substitutional Cu on an Mo site at the coincidence interface between tetragonal MoSi2(110) and Ti(0001), one solute per 0.71 nm² of interface, lattice-matched at 4:9 surface cells with a 0.1° twist, mismatch strain of 2.8% and 2.5% taken up by Ti
functional: r2SCAN
remark: this method missed its lab check; an idealized interface, with no sites tried inside the Ti; the conductor would break within itself first
Rice-Wang change in the work of separation per solute atom (negative if embrittling) (solute on the Ti fracture surface): 1.25 eV
change in the work of separation per area (solute on the Ti fracture surface): 0.28 J/m²

monoclinic HfO2 [P21/c], Sc on Hf's site next to interstitial Cu, charge +1, spin 1/2, about C1 symmetry, nucleus: Sc with 7 O at 2.05 to 2.33 Å and 1 Cu at 2.51 Å, part of the defect, 2.51 Å from the atom with the most spin
functional: HSE06
net spin on the atom (in its Voronoi cell): -0.005 electrons
net p spin on the atom (in its PAW sphere): -0.001 electrons
net d spin on the atom (in its PAW sphere): -0.004 electrons

a-Y2Si2O7, one He atom, at one cell's bottleneck, in a ring of 2 Y, 2 Si and 4 O atoms, centred 1.42 Å from the nearest atom of the undisturbed glass, closest contact He to O 2.04 Å
functional: PBE0-D3(BJ) on r²SCAN+rVV10 geometries
remark: not checked against measurements; a learned potential made the glass; bonds of the glass change
barrier to permeation (highest point of the easiest path through the glass, relative to the free gas): 1.34 eV
barrier to diffusion (highest point of the easiest path through the glass, relative to the lowest site): 1.29 eV

bare (100)-oriented silicon surface with asymmetric dimers in a primitive (2×2) pattern, C atom (bonded to H, 2 C and Pt; one of 2 alike) of intact adsorbed Pt(MeCp)Me3, adsorbed at a surface density of 0.85 × 10¹⁴ per cm²
functional: PBEsol ΔSCF on r²SCAN+rVV10 geometries
remark: its lab check passed, but had no case like this; partly dissociated, with a bond stretched by over 18%; at best metastable, as a reacted form is lower
core-level C 1s binding energy (from the vacuum level of the adsorbate-free surface, calibrated to one measured line): 289.69 eV

clean Cu(111), one impact of a neutral 25 eV Cl atom, perpendicular incidence, nominal impact point 0.1 Å from the topmost Cu, incidence axis 0.10 Å from Cu in the top layer and 1.36 Å from Cu 2.1 Å below that layer, Ts = 0 K
functional: r²SCAN molecular dynamics
remark: not checked against measurements; one trajectory, not a mean
energy along the normal that the reflected Cl lacks to escape: 0.55 eV
lateral kinetic energy of the reflected Cl (as it comes clear): 0.82 eV

amorphous In-Ga-Zn oxide (In:Ga:Zn = 10:1:1), O atom (bonded to 2 In and 1 Ga; 3.43 Å from the defect) at interstitial H (charge -1; as a hydroxyl; nearest metals In at 2.5 Å, In at 2.6 Å, In at 2.7 Å, In at 2.7 Å and In at 3.0 Å)
functional: r2SCAN
remark: not checked against measurements; a learned potential made the glass; it may ionize in a larger cell; metals trap two of the electrons, and in HSE06 such forms are almost never as stable as charge +1; includes a lasting rearrangement of the glass; without the cell's charged background, about 0.2 eV higher per unit of positive charge; with the core hole its sign may differ
initial-state O 1s binding-energy shift (relative to its element's mean in the defect-free film): -0.15 eV
initial-state O 1s binding-energy shift (relative to the same atom without the defect): -0.14 eV

amorphous SiO2 with 4.1 OH per nm², band of the bend of OH bonded to Hf and Si (mixed with the Si-O stretch of OH bonded to Si; one mode per cell) at the reacting site before the step O-H* + O-Hf(OMe)3* → (O)2Hf(OMe)2* + MeOH (earlier: Hf(OMe)4 monomer binds at O-H and loses OMe as MeOH), 1.5 nm² cell
functional: rev-vdW-DF2
remark: not checked against measurements; one small patch, and a learned potential made the glass
infrared intensity (per cell, field normal to the surface): 55 km/mol

NH3* on F-precovered Mo(321), 10.8 F nm⁻², simulation cell of 1.11 nm² in the surface plane
functional: optB88-vdW//rev-vdW-DF2
remark: the same calculation in rev-vdW-DF2 missed its lab check on clean surfaces
adsorption energy (negative if bound): -0.85 eV
change in adsorption energy from the clean surface (positive if weaker): 0.34 eV

the third transition state in the aqueous cleavage of the Ta-N bond of TaO(OH)2-NHTaO(OH)2 (a cluster model of the oxidised surface of a nitride of Ta) by HF2⁻, 3 further explicit waters, etchant at 1 mol/L, a path on which the metal first binds the new group; at this point: Ta-N breaks
functional: ωB97M-V/SMD//B3LYP-D4
Ta-N Wiberg bond order (bond to the leaving group): 0.04
intrinsic atomic orbital charge on the central Ta: 2.01 e
intrinsic atomic orbital charge on the leaving N: -0.95 e

gas-phase reaction of Sc(N(CH3)2)3 with HI to form Sc(N(CH3)2)2I and HN(CH3)2
functional: PBE0-D3(BJ)//ωB97X-D3(BJ)
remark: the same calculation in ωB97M-V missed its lab check on transition metals' reaction enthalpies
reaction enthalpy at 298 K: -126.6 kJ/mol

theta-Al2O3, Ar_i migration, path: the lowest for long-range travel along one line, charge 0
functional: HSE06
remark: not checked against measurements
migration barrier: 0.34 eV
migration volume (positive if pressure raises the barrier): 0.1 Å³
slope of the migration barrier with tensile biaxial strain in the (001) plane: -12 meV/%
slope of the migration barrier with tensile strain under uniaxial stress along [100]: 25 meV/%

clean Al(111), C atom (in C6H7; bonded to 3 H and C) of reacted Pt(MeCp)Me3 (split into C3H9Pt (on Al) and C6H7 (on Al)), adsorbed at a surface density of 0.91 × 10¹⁴ per cm²
functional: PBEsol ΔSCF on r²SCAN+rVV10 geometries
remark: not checked against measurements; other products may be lower; the hole is probably overscreened in this small cell; a charge-transfer final state, so the main line may lie higher
core-level C 1s binding-energy shift (relative to C bonded to 3 H and C in gaseous Pt(MeCp)Me3, after adding the adsorbate-free surface's work function): -1.18 eV